compound & symmetry & case & functional & remark & result \\
\hline
AuSc₅Mg₄ & No. 123 & - & r2SCAN meta-GGA & - & near-Fermi-level density of states (DOS, window half-width ≈ 0.4 eV) 0.912 states/eV per atom \\
AlGaSb₂ & No. 25 & Sn replacing Ga (site 3 of 3), 1 out of 6 & SCAN+rVV10 & - & computed largest spacing between adjacent energy levels near the Fermi level 0.408 eV; computed energy separation between the highest filled and lowest empty states 0.000 eV \\
Ag₄HfSc & No. 123 & - & MS1 & - & computed E_gap 0.0 eV \\
RuBe₂ & No. 194 & (101̄0) face, film 11.2 angstroms in thickness & r2SCAN meta-GGA & - & average nearest-neighbor distance ⟨dNN⟩ 2.239 Å; slab thickness between the outermost nuclei 10.09 Å; shortest interatomic distance d_min 2.040 Å \\
In₄Ni₄CaNa & No. 2 & - & DFT (PBEsol) & - & formation energy per atom -0.1 eV atom⁻¹ \\
CsCrSe2 & R-3m & (11-20) surface, 5.8 Å film & r²SCAN+rVV10 & doubtful: it includes the strain energy of another functional's geometry & E_surf 0.6 J m-2 \\
zinc aluminate spinel & - & Ca replacing Zn, 1 out of 8 & MACE-MPA-0 (machine-learned potential) & - & substitution energy -2.3 eV \\
In₃Se₄ & No. 166 & Al replacing In (3-fold site), 1 out of 12 & r²SCAN+D3(BJ) & - & substitution energy -0.3 eV \\